DFT results

[HISS + one-dimensional multiphonon theory with HSE06 coupling] zinc oxide, As substituting for Zn, spin state with total moment 1 μB for defect charge +2 and 0 μB for defect charge +1 (remark: one charge is never the lowest (negative U); one vibration describes it poorly; near or past the s-wave limit, so it only shows fast capture; such values missed their lab check badly, and real capture can be far faster): electron capture cross section by direct multiphonon emission at room temperature for the defect in charge state +2 = 8e-12 cm²
[harmonic transition-state theory on optB88-vdW//rev-vdW-DF2] the reaction Ni(tmeda)Cl2* + Al* → Ni(tmeda)Cl* + AlCl* on Al/Ni-terminated NiAl(110) precovered with 12.2 Al per nm², 1.64 nm² cell, tmeda: tetramethylethylenediamine (remark: the same calculation in rev-vdW-DF2 missed its lab check on clean surfaces' barriers; an adsorbed state may be short-lived; it may split as it lands; the surface itself rearranges; may be too fast, as any rise to the separated fragments isn't counted): log10 of the forward rate constant in s⁻¹ at 200 °C, per site at unit coverages = 8.2, log10 of the forward rate constant in s⁻¹ at 300 °C, per site at unit coverages = 8.9, log10 of the forward rate constant in s⁻¹ at 400 °C, per site at unit coverages = 9.4
[HSE06 on r2SCAN geometries] amorphous In-Ga-O with In:Ga = 1:1, In atom (bonded to 5 O; 3.29 Å from the defect) at an O vacancy holding two H (charge +2; as one H on metal and a hydroxyl; the missing O was bonded to 3 Ga; nearest metals Ga at 1.9 Å, Ga at 2.0 Å, Ga at 2.4 Å, In at 3.3 Å and Ga at 3.3 Å) (remark: such values missed their lab check, which had only other elements; a learned potential made the glass): nuclear quadrupole interaction constant C_Q(¹¹⁵In) = 229 MHz
[DD-PBE0] F_O defect in a-In-Ga-Zn-O with a cation ratio of In:Ga:Zn = 3:1:2, on a fourfold-coordinated O site with Zn (1.96, 2.05 Å) and In (2.11, 2.31 Å) neighbors in the defect-free host (remark: a learned potential made the glass; not checked against measurements; one site in one model): Fermi level, counted upwards from the conduction band minimum, at which the ion takes two electrons and parts into a neutral O vacancy and a distant ion (charge +1) = 0.64 eV
[HSE06 on r2SCAN geometries] amorphous In-Ga-O with In:Ga = 1:2, O atom (bonded to 2 In and 1 Ga at 1.88 to 2.11 Å), defect-free quenched configuration #7 (remark: such values missed their lab check; a learned potential made the glass): ¹⁷O quadrupolar coupling constant C_Q = 4.15 MHz
[HSE06-D3(BJ)//r2SCAN+rVV10] otherwise H-passivated diamond(001)-2×1, reaction H(g) + SiH2Cl* → SiH2* + HCl(g) (abstraction by a radical) at a surface C atom, co-adsorbed H on an adjacent C, slab supercell with 1.01 nm² surface area per side (remark: r2SCAN+rVV10 missed its lab check on barriers): activation energy with respect to the adsorbed reactant = 0.66 eV, ΔE_TS with reactants at infinite separation as reference = 0.63 eV, barrier for the back reaction of the adsorbed products = 0.49 eV, overall energy barrier including desorption (largest rise from any state to a later one) = 0.66 eV
[ωB97X-D3(BJ)] gas-phase ligand-exchange reaction SiH(OCH3)3 + AlH3 → SiH2(OCH3)2 + AlH2(CH3O): Si-H distance (new bond, first product) = 1.48 angstrom, Mayer bond order of the new Si-H bond in the first product = 0.95, Si Hirshfeld charge (first product) = 0.44 e, length of the newly formed Al–O bond in the second product = 1.69 angstrom, Mayer bond order between the newly bonded Al and O atoms in the second product = 1.17, Hirshfeld charge of the aluminum atom in the second product = 0.56 e
[rev-vdW-DF2] SiH2I2 on Si-terminated NiSi2(111) with 5.2 preadsorbed CH2CHCH2 per nm², surface cell area 1.15 nm² (remark: this method missed its lab check on clean surfaces; the surface itself rearranges; the layer has a lower arrangement that the search missed; the search may have missed a lower arrangement of the layer): chemisorption or physisorption energy (negative if bound) = -0.53 eV, E_ads − E_ads(clean surface), positive if weaker = 0.01 eV
[r2SCAN] amorphous In-Ga oxide (In:Ga = 2:1), In atom (bonded to 6 O; 2.85 Å from the defect) at interstitial H (charge +1; as a hydroxyl; nearest metals In at 2.5 Å, Ga at 2.6 Å, In at 2.6 Å, Ga at 2.8 Å and In at 2.8 Å) (remark: not checked against measurements; a learned potential made the glass; without the cell's charged background, about 0.2 eV higher per unit of positive charge; with the core hole its sign may differ): In 1s binding energy shift in the initial-state approximation, relative to the In mean in the pristine film = 0.24 eV, In 1s BE shift (initial state only, same atom, defective minus pristine) = 0.10 eV
[DD-PBE0 on HSE06 geometries] beta-Ga2O3 in C2/m, Ca on Ga's site next to F on O's site, charge +1, spin 1/2, on the O site with 3 Ga at a mean 1.91 Å and the Ga site with 6 O at a mean 2.00 Å, about C1 symmetry: summed spin population Σρ(Ca) = 0.00 electrons, summed spin population Σρ(F) = 0.00 electrons, summed spin population Σρ(Ga) = -0.01 electrons, summed spin population Σρ(O) = 1.02 electrons
[ωB97M-V//ωB97X-D3(BJ)] gaseous Pt(N(CH3)2)F5 (remark: spin-contaminated; a species has a lower, rearranged form): ground-state multiplicity = 1
[r2SCAN on HSE06 geometries] wurtzite GaN in P63mc, Mn on Ga's site next to S on N's site, charge +1, spin 2, about Cs symmetry, nucleus: Ga with 4 N at 1.94 to 1.96 Å, 3.29 Å from the atom with the most spin, mean of 2 alike: integrated spin magnetization in the atom's Voronoi volume = 0.010 electrons